Simulation summary

| formula | space group | system | method | result |
|---|---|---|---|---|
| Cd4HgSe5 | Imm2 | - | r2SCAN | calculated electronic band gap 0.62 eV |
| C3GePb4 | P-4m2, tetragonal | B_C defect (site 1 of 2), x_B = 16.7% | r2SCAN | lattice constant a 3.879 Å; c-axis lattice parameter 11.58 Å; average bond length at the dopant site (4 nearest neighbors) 2.345 Å; relative change in volume per atom -0.164 % |
| Rb2S3 | Cmc21, orthorhombic | (100) face, film 3.7 angstroms in thickness | PBEsol | ionization energy 4.55 eV |
| ordered Hf0.5Zr0.5Se2 | P-3m1, trigonal | neutral Cu_i defect, 24-atom cell, chemical potentials of the pure elements | PBE+D3(BJ) | defect formation energy 0.27 eV |